At the LDA level, ruthenium monoboride [P-6m2] (remark: without LO-TO splitting) shows a highest-frequency Γ mode without LO–TO splitting of 573 cm^-1.